{"formula": "orthorhombic SiSe2", "sg": "Ibam", "case": "V substituting for Si, 1 in 12", "xc": "PET-OMat-S+D3(BJ) (machine-learned potential)", "substitution energy [eV]": 0.2}
{"formula": "ordered Na0.5Li0.5BeP", "sg": "No. 164", "xc": "r2SCAN meta-GGA", "electron effective mass [m_e]": 0.43}